[r2SCAN+rVV10] sodium monophosphide (space group P212121, orthorhombic): magnetization M = 0.00 Bohr magnetons per atom
[r2SCAN+D4] PNHBr5 (space group Cm, monoclinic): magnetization M = 0.00 Bohr magnetons per atom
[DFT (r2SCAN)] nickel cyanamide (space group Pnnm, orthorhombic): magnetization M = 0.00 Bohr magnetons per atom
[r2SCAN+rVV10] PtICl (space group R-3m, rhombohedral): magnetization M = 0.00 Bohr magnetons per atom
[r2SCAN+U] Mn4VO5 (space group C2/m): magnetization M = 0.00 Bohr magnetons per atom
[r2SCAN+rVV10] TlAgP2S6 (space group C2, monoclinic): magnetization M = 0.00 Bohr magnetons per atom
[r2SCAN+U+rVV10] Tl2NbVBr6 (space group P21/m, monoclinic): magnetization M = 0.00 Bohr magnetons per atom
[DFT (PBE)] Fe2P (space group P-62m): magnetization M = 0.98 Bohr magnetons per atom [experiment: saturation moment per atom 0.98 μB (hexagonal)]
[r2SCAN+D3] Bi2O2(TeO3) (space group Cmc21, orthorhombic): magnetization M = 0.00 Bohr magnetons per atom
[r2SCAN+D4] P4S3Br2 (space group P21/m, monoclinic): magnetization M = 0.00 Bohr magnetons per atom
[r2SCAN+rVV10] TlCu2F7 (space group Imma, orthorhombic): magnetization M = 0.00 Bohr magnetons per atom
[r2SCAN+D4] (CNCl)(CCl4) (space group Cc): magnetization M = 0.00 Bohr magnetons per atom
[DFT (r2SCAN)] SrReO3 (space group R-3c): magnetization M = 0.00 Bohr magnetons per atom
[DFT (r2SCAN)] SrZnTl (space group P63/mmc): magnetization M = 0.00 Bohr magnetons per atom
[r2SCAN+U] MnTiO2F4 (space group P1, triclinic): magnetization M = 0.00 Bohr magnetons per atom
[DFT (PBE)] TlAlS2 (space group C2/c, monoclinic): magnetization M = 0.00 Bohr magnetons per atom
[DFT (r2SCAN)] LuIrSn (space group P-62m, hexagonal): magnetization M = 0.00 Bohr magnetons per atom
[DFT (r2SCAN)] Cs3RhO3 (space group P-1, triclinic) (remark: the magnetic order is undecided): magnetization M = 0.29 Bohr magnetons per atom
[r2SCAN+D4] NH4PCl4 (space group C2/m, monoclinic): magnetization M = 0.00 Bohr magnetons per atom
[r2SCAN+U] iron(III) oxychloride (space group Pmn21, orthorhombic): magnetization M = 0.00 Bohr magnetons per atom
[r2SCAN+rVV10] Th(SeO3)2 (space group C2/c): magnetization M = 0.00 Bohr magnetons per atom
[r2SCAN+rVV10] Ho2S3 (space group R-3c) (remark: 4f moments left out): magnetization M = 0.00 Bohr magnetons per atom
[DFT (r2SCAN)] BaAc2Si2O8 (space group R-3m, rhombohedral): magnetization M = 0.00 Bohr magnetons per atom
[DFT (r2SCAN)] EuBeSiO4 (space group I-4): magnetization M = 1.00 Bohr magnetons per atom